DFT results

Ag2HfO4Pb in P-3m1 was studied in PBE, where its density of states within about 0.2 eV of the Fermi level equals 0.417 states/eV per atom. Within PBE, Co3Fe2Ni3 in P-4m2 is found to have a density of states within about 0.2 eV of the Fermi level of 0.742 states/eV per atom, a spin polarisation near the Fermi level of -57.03 % and a largest spin moment on one atom of 2.735 μB.